Formula & Symmetry & System & Method & Remark & Result \\
\hline
Ga$_3$PAsSb & Imm2 & (1 0 0) slab, slab thickness = 8.1 Å & HSEsol & - & electron affinity 3.86 eV \\
RuBiO$_3$ & R3c & Pd atom occupying a Ru lattice site ($\mathrm{Pd_{Ru}}$), 12.5% Pd doping & GGA-PBEsol & - & unit-cell parameter a 5.741 angstrom; length of lattice vector c 12.52 angstrom; mean distance between the dopant and its 6 nearest neighbours 2.137 angstrom; change in cell volume per atom 1.076 % \\
α-Zr & P63/mmc & - & WC & - & near-Fermi-level density of states (DOS, window half-width ≈ 0.2 eV) 1.016 states/eV per atom \\
HgGeSe$_2$ & Pmn2$_1$ & (1 0 0) slab, slab thickness = 7.8 Å & GGA-PBEsol & - & ionization energy 5.44 eV \\
InAlPAs & R3m & (11-20) surface, 8.2 Å film & LAK & doubtful: it includes the strain energy of another functional's geometry & surface formation energy 0.65 J m⁻² \\
MgS & P4$_2$/mnm & - & LDA & - & directionally averaged hole effective mass (harmonic mean) 4.324 m_0 \\
ZrHfS$_4$ & P2/m & atomically thin sheet, thickness of 3 layers & PBE+D3(BJ) & - & electron affinity 5.35 eV \\
FeTiB$_2$ & Pmn2$_1$ & neutral B vacancy ($\mathrm{V_{B}}$) (9-fold site), 32-atom simulation cell, with respect to the elemental phases & MACE-MPA-0 (machine-learned potential) & not the ground state & E$_f$ 2.12 eV \\
FeCoPtNi & P4mm & - & LDA & doubtful & ΔE$_f$ 0.00 eV per atom \\
perovskite-type NbRbO$_3$ & Amm2 & neutral Rb vacancy ($\mathrm{V_{Rb}}$), 30-atom simulation cell, with respect to the elemental phases & GGA-PBEsol & doubtful & E$_f$ 4.42 eV \\
FeCoB2 & Pmn21 & (100) surface, 6.0 Å film & WC & - & WF 4.94 eV \\
AlCuNi & Imm2 & (0 1 0) slab, slab thickness = 5.0 Å & r²SCAN & doubtful: it includes the strain energy of another functional's geometry & surface formation energy 2.09 J m⁻² \\
PtS & P42/mmc & (101) surface, 12.1 Å film & r²SCAN & - & mean nearest-neighbour distance 2.283 angstrom; vertical distance between the film's topmost and bottommost nuclei 10.45 angstrom; minimum atomic pair distance r$_{min}$ 2.227 angstrom \\
CuBiSeO & P4/nmm & (1 0 0) slab, slab thickness = 7.9 Å & PBE+D3 & - & electron affinity 3.86 eV \\
Ga$_3$Pt$_2$ & P$\bar{3}$m1 & (0001) slab, slab thickness = 10.5 Å & GGA-PBEsol & - & mean nearest-neighbour distance 2.556 angstrom; vertical distance between the film's topmost and bottommost nuclei 8.776 angstrom; minimum atomic pair distance r$_{min}$ 2.513 angstrom \\
HfSeTe & P3m1 & sheet, 3 layers & GGA-PBE & - & near-Fermi-level density of states (DOS, window half-width ≈ 0.2 eV) 0.218 states/eV per atom \\